Sc$_{4}$Os$_{3}$Ru$_{3}$Co$_{2}$ (space group R-3m, rhombohedral), superlattice with a 2 + 2 repeat | r2SCAN | net magnetic moment μ: 0.17 μB per atom
TbYCuInC (space group Pmmm, orthorhombic), superlattice with a 1 + 1 repeat | r2SCAN | net magnetic moment μ: 1.25 μB per atom